{"compound": "(0001)-oriented 2H-silver surface", "system": "12.1 Å thick", "method": "SCC-DFTB (tight binding)", "density of states within about 0.2 eV of the Fermi energy [states/eV per atom]": 0.364}
{"compound": "PbBr2", "space_group": "Cmce", "method": "r2SCAN+rVV10", "a-axis length [angstrom]": 4.458, "unit-cell parameter b [angstrom]": 7.526, "lattice parameter c [angstrom]": 12.89, "density [g/cm^3]": 5.637, "average nearest-neighbor distance ⟨d_NN⟩ [angstrom]": 3.038, "mean interlayer distance [angstrom]": 6.444, "measured": "PbBr2 (Pnma): density = 6.66 g/cm³ (given as specific gravity)"}